1. YNiCoO4 in Pnma: r²SCAN+U largest atomic moment 2.84 μB, magnetisation 0.00 T
2. Mn2GeTaSe6 in P3: r²SCAN+rVV10 largest atomic moment 4.40 μB, magnetisation 0.00 T, lead of parallel spins over the best other order -45 meV per magnetic atom
3. lithium gadolinium hafnium oxide LiGdHfO4 in Pnma: r²SCAN+rVV10 (remark: the magnetic order is undecided) largest atomic moment 6.86 μB, magnetisation 0.00 T, lead of parallel spins over the best other order -1 meV per magnetic atom
4. manganese titanium oxide MnTiO4 in Pmn2_1: r²SCAN+U largest atomic moment 2.58 μB, magnetisation 0.00 T, lead of parallel spins over the best other order -16 meV per magnetic atom
5. potassium cobalt oxide KCoO2 in P1: r2SCAN largest atomic moment 2.63 μB, magnetisation 0.00 T, lead of parallel spins over the best other order -242 meV per magnetic atom
6. HoCdMnScO6 in P-1: r²SCAN+U (remark: 4f moments left out) largest atomic moment 2.62 μB, magnetisation 0.00 T, lead of parallel spins over the best other order -3 meV per magnetic atom
7. Nb4Fe2Ge in Cmmm: PBEsol (remark: the magnetic order is undecided) largest atomic moment 1.35 μB, magnetisation 0.26 T, size of the spin polarisation at Fermi level 7 %, lead of parallel spins over the best other order 1 meV per magnetic atom
8. Fe-Rh-In compound Fe3Rh4In in I4/mmm: r2SCAN largest atomic moment 3.44 μB, magnetisation 1.38 T, size of the spin polarisation at Fermi level 73 %, lead of parallel spins over the best other order 31 meV per magnetic atom
9. Co3NiSn2 in P-3m1: r2SCAN largest atomic moment 1.87 μB, magnetisation 0.69 T, size of the spin polarisation at Fermi level 11 %, lead of parallel spins over the best other order 11 meV per magnetic atom
10. copper tin oxide Cu2Sn2O5 in P1: r²SCAN+rVV10 largest atomic moment 0.60 μB, magnetisation 0.04 T, size of the spin polarisation at Fermi level 56 %
11. CaTiP2O6 in P-1: r²SCAN+U largest atomic moment 0.72 μB, magnetisation 0.00 T, lead of parallel spins over the best other order -2 meV per magnetic atom
12. Cr3Fe3BP2 in P-62m: r2SCAN largest atomic moment 2.33 μB, magnetisation 0.00 T, size of the spin polarisation at Fermi level 0.00 %, lead of parallel spins over the best other order -80 meV per magnetic atom
13. Sc-Mn-Ni compound Sc6MnNi in Fm-3m: r2SCAN largest atomic moment 3.99 μB, magnetisation 0.04 T, size of the spin polarisation at Fermi level 18 %, lead of parallel spins over the best other order 100 meV per magnetic atom
14. iron titanium oxide Fe2Ti2O7 in Cm: HSE06 largest atomic moment 3.73 μB, magnetisation 0.00 T, lead of parallel spins over the best other order -217 meV per magnetic atom
15. V4O5 in I4/m: r²SCAN+U largest atomic moment 1.78 μB, magnetisation 0.00 T, lead of parallel spins over the best other order -244 meV per magnetic atom
16. Zr2TiMo4CrN3 in P4/mmm: r2SCAN (remark: the magnetic order is undecided) largest atomic moment 1.87 μB, magnetisation 0.00 T, size of the spin polarisation at Fermi level 0.00 %, lead of parallel spins over the best other order -3 meV per magnetic atom
17. gadolinium ruthenium oxide Gd5Ru2O12 in C2/m: r2SCAN largest atomic moment 6.86 μB, magnetisation 0.00 T, lead of parallel spins over the best other order -11 meV per magnetic atom
18. MgTi2V2N5 in C2/m: r2SCAN largest atomic moment 1.30 μB, magnetisation 0.00 T, size of the spin polarisation at Fermi level 0.00 %, lead of parallel spins over the best other order -175 meV per magnetic atom
19. niobium vanadium sulfide Nb2VS4 in P-31m: r²SCAN+rVV10 (remark: the magnetic order is undecided) largest atomic moment 2.09 μB, magnetisation 0.09 T, lead of parallel spins over the best other order -155 meV per magnetic atom
20. Mn-Ir-Pt-Ga compound Mn4Ir2PtGa in Imm2: r2SCAN largest atomic moment 3.87 μB, magnetisation 0.00 T, size of the spin polarisation at Fermi level 0.00 %, lead of parallel spins over the best other order -203 meV per magnetic atom
21. Ta-V-In compound TaV2In in Fm-3m: r2SCAN largest atomic moment 2.27 μB, magnetisation 0.00 T, lead of parallel spins over the best other order -440 meV per magnetic atom
22. SrV3NSe4 in Pmma: r2SCAN largest atomic moment 1.56 μB, magnetisation 0.00 T, lead of parallel spins over the best other order -17 meV per magnetic atom
23. nickel titanium telluride Ni3TiTe5 in P6_3mc: r²SCAN+rVV10 (remark: the magnetic order is undecided) largest atomic moment 0.59 μB, magnetisation 0.00 T, size of the spin polarisation at Fermi level 0.00 %, lead of parallel spins over the best other order -1 meV per magnetic atom
24. NaFe4In5Mo6O32 in P1: r²SCAN+U (remark: the magnetic order is undecided) largest atomic moment 3.84 μB, magnetisation 0.04 T, size of the spin polarisation at Fermi level 6 %, lead of parallel spins over the best other order -164 meV per magnetic atom
25. Mn12As3PTe6 in Cm: r²SCAN+rVV10 largest atomic moment 4.16 μB, magnetisation 0.00 T, lead of parallel spins over the best other order -401 meV per magnetic atom
26. Co8B in Fm-3m: r2SCAN largest atomic moment 2.16 μB, magnetisation 1.62 T, size of the spin polarisation at Fermi level 49 %, lead of parallel spins over the best other order 180 meV per magnetic atom
27. Mn2Ni2SiAs in R3m: r2SCAN largest atomic moment 3.51 μB, magnetisation 0.98 T, size of the spin polarisation at Fermi level 54 %, lead of parallel spins over the best other order 211 meV per magnetic atom
28. nickel niobium oxide NiNbO4 in C2/m: r2SCAN (remark: the magnetic order is undecided) largest atomic moment 0.95 μB, magnetisation 0.16 T, size of the spin polarisation at Fermi level 100 %, lead of parallel spins over the best other order 3 meV per magnetic atom
29. GeV2S7 in P1: r²SCAN+rVV10 largest atomic moment 1.33 μB, magnetisation 0.00 T, lead of parallel spins over the best other order -5 meV per magnetic atom
30. lanthanum tungsten oxide La2WO5 in P4/nmm: r2SCAN (remark: the magnetic order is undecided) largest atomic moment 0.36 μB, magnetisation 0.00 T
31. Ni2Pd3B in P4332: r2SCAN (remark: the magnetic order is undecided) largest atomic moment 0.96 μB, magnetisation 0.29 T, size of the spin polarisation at Fermi level 46 %
32. SrFeSiO4 in P1: r²SCAN+U largest atomic moment 3.39 μB, magnetisation 0.00 T, lead of parallel spins over the best other order -3 meV per magnetic atom